DFT results

We ran RPBE on tetragonal NiPb(001) (space group P4/nmm) and found that its RPBE-calculated hydrogen adsorption energy ΔE_H* is -0.11 eV.
When La2Zn17 (space group R-3m) (slab: large) is calculated with RPBE, the RPBE-calculated hydrogen adsorption energy ΔE_H* is -0.13 eV.
When tetragonal NiSnGe2As4(112) (space group I-42m) is calculated with RPBE (remark: relaxed again to a volume 13% larger than its try's), the RPBE-calculated hydrogen adsorption energy ΔE_H* is -0.16 eV.
We ran RPBE on trigonal Zr4Pt13Au3(0001) (space group P-3m1) and found that its RPBE-calculated hydrogen adsorption energy ΔE_H* is -0.17 eV.
We ran RPBE on pyrite-type CoPS(100) and found that its RPBE-calculated hydrogen adsorption energy ΔE_H* is -0.38 eV.
When rhombohedral Rh2Te3(01-12) (space group R-3c) (slab: large) is calculated with RPBE, the RPBE-calculated hydrogen adsorption energy ΔE_H* is 0.19 eV, the RPBE Ead(OOH) is 4.08 eV and the ΔE_H* − ΔE_OOH* from RPBE is -3.89 eV.
When the (100) surface of ZrCl2 (space group P-1) is calculated with RPBE (remark: relaxed again to a c axis 21% longer than its try's), the RPBE-calculated hydrogen adsorption energy ΔE_H* is -0.62 eV.
We ran RPBE on the (001) surface of MoGeSi (space group P4/nmm) (slab: large) and found that its RPBE-calculated hydrogen adsorption energy ΔE_H* is 0.15 eV, its RPBE-calculated sulfur adsorption energy ΔE_S* is -0.60 eV and its DFT-RPBE ΔΔE_ads(H − S) is 0.75 eV.
When tetragonal ScGa3Al2(001) (space group P-4m2) is calculated with RPBE, the RPBE-calculated hydrogen adsorption energy ΔE_H* is 0.04 eV, the RPBE Ead(CO) is -0.30 eV and the ΔE_H* − ΔE_CO* from RPBE is 0.34 eV.
We ran RPBE on monoclinic Th3As5S(001) (space group C2/m) and found that its RPBE-calculated hydrogen adsorption energy ΔE_H* is -0.01 eV, its RPBE Ead(OH) is -0.08 eV and its ΔE_H* − ΔE_OH* from RPBE is 0.07 eV.
We ran RPBE on rhombohedral ScNiB3(0001) (space group R-3m) and found that its RPBE-calculated hydrogen adsorption energy ΔE_H* is 0.10 eV, its RPBE Ead(OH) is 0.51 eV and its ΔE_H* − ΔE_OH* from RPBE is -0.41 eV.
We ran RPBE on orthorhombic MgHfZr4N6(100) (space group Cmmm) and found that its RPBE-calculated hydrogen adsorption energy ΔE_H* is -0.17 eV.
When trigonal Hf4Zr2Sn3N4(0001) (space group P3m1) is calculated with RPBE, the RPBE-calculated hydrogen adsorption energy ΔE_H* is 0.23 eV.
We ran RPBE on monoclinic Os4GeSi3(100) (space group P21) and found that its RPBE-calculated hydrogen adsorption energy ΔE_H* is -0.35 eV, its RPBE Ead(CH3) is 0.59 eV and its ΔE_H* − ΔE_CH3* from RPBE is -0.94 eV.
When monoclinic OsSbSe(100) (space group P21/c) is calculated with RPBE, the RPBE-calculated hydrogen adsorption energy ΔE_H* is -0.17 eV.
We ran RPBE on the (010) surface of Ag2In8Sb4As3Te3 (space group C2) (slab: large) and found that its RPBE-calculated hydrogen adsorption energy ΔE_H* is -0.62 eV, its RPBE-calculated chlorine adsorption energy ΔE_Cl* is -0.46 eV and its DFT-RPBE ΔΔE_ads(H − Cl) is -0.16 eV.
We ran RPBE on tetragonal NbPt12Ga3(114) (space group P4/mmm) and found that its RPBE-calculated hydrogen adsorption energy ΔE_H* is -0.45 eV, its RPBE Ead(CH3) is 0.63 eV and its ΔE_H* − ΔE_CH3* from RPBE is -1.08 eV.
We ran RPBE on orthorhombic MnPt4(151) (space group Cmmm) and found that its RPBE-calculated hydrogen adsorption energy ΔE_H* is -0.44 eV.
We ran RPBE on triclinic NaTi9Ta4NS25(001) (space group P1) (slab: large) (remark: relaxed again to a c axis 12% longer than its try's) and found that its RPBE-calculated hydrogen adsorption energy ΔE_H* is -0.34 eV, its RPBE Ead(OH) is 1.12 eV and its ΔE_H* − ΔE_OH* from RPBE is -1.46 eV.
We ran RPBE on the (111) surface of MnB (space group Cmcm) (slab: large) and found that its RPBE-calculated hydrogen adsorption energy ΔE_H* is -0.34 eV, its RPBE-calculated nitrogen adsorption energy ΔE_N* is -0.60 eV and its DFT-RPBE ΔΔE_ads(H − N) is 0.25 eV.
When the (110) surface of Co2GaGe (space group Fm-3m) (slab: large) is calculated with RPBE, the RPBE-calculated hydrogen adsorption energy ΔE_H* is -0.04 eV, the RPBE-calculated chlorine adsorption energy ΔE_Cl* is -0.37 eV and the DFT-RPBE ΔΔE_ads(H − Cl) is 0.33 eV.
We ran RPBE on hexagonal CaNi5Pt42(0001) (space group P-6m2) and found that its RPBE-calculated hydrogen adsorption energy ΔE_H* is -0.47 eV, its RPBE Ead(OH) is 0.15 eV and its ΔE_H* − ΔE_OH* from RPBE is -0.62 eV.
When rhombohedral Y2CoSiI2(0001) (space group R3m) is calculated with RPBE, the RPBE-calculated hydrogen adsorption energy ΔE_H* is 0.27 eV.
We ran RPBE on monoclinic LiMgFeCr2VO8(001) (space group C2/m) and found that its RPBE-calculated hydrogen adsorption energy ΔE_H* is -0.35 eV, its RPBE Ead(OH) is -1.02 eV and its ΔE_H* − ΔE_OH* from RPBE is 0.67 eV.